Simulation summary

Neutral interstitial Au (Au_i) in AuAsTe4 [C2/m] (calculated in a cell of 36 atoms) was studied in PBEsol, where its N(E) within ~0.4 eV of E_F equals 0.500 states/eV per atom.

A (10-10)-oriented surface of HfNb2C3 [P-3m1] (d_slab = 8.3 Å) was studied in HSE06 (remark: doubtful: it includes the strain energy of another functional's geometry), where its E_surf equals 3.78 J/m².